- reaction ScCp2Cl* → ScCp2* + Cl* on Sc/Si-terminated ScSi(010) (axes c < a < b): rev-vdW-DF2 (remark: this method missed its lab check) activation energy from the adsorbed reactant 0.27 eV, apparent activation energy relative to the gas-phase reactant -2.19 eV
- reaction Ru(Me-amd)2(CO)2* → Ru(CH3NC(CH3)NCH2)(Me-amd)(CO)2* + H* on Ru(0001) precovered with 1.9 Me-amd per nm², 1.59 nm² cell, Me-amd: N,N'-dimethylacetamidinate: RPBE//rev-vdW-DF2 (remark: the reactant is unbound in this method, so this means little) activation energy from the adsorbed reactant 0.49 eV
- CH₂CHN(CH₂)CH₂(a) → CH₂CHNCH₂(a) + CH₂(a) at the Al-terminated Ni₂Al₃(101̄1) surface: rev-vdW-DF2 (remark: this method missed its lab check) activation energy from the adsorbed reactant 1.62 eV
- HCl* → Cl* + H* step on Si-terminated IrSi(011) (axis convention b < a < c) carrying a preadsorbed phosphorus density of 10.2 per nm², lateral cell area: 1.57 nm²: optB88-vdW//rev-vdW-DF2 (remark: the same calculation in rev-vdW-DF2 missed its lab check on clean surfaces' barriers; the surface itself rearranges) activation energy from the adsorbed reactant 0.49 eV, apparent activation energy relative to the gas-phase reactant 0.20 eV, change in apparent activation energy relative to the clean surface, both measured from the gas phase 0.46 eV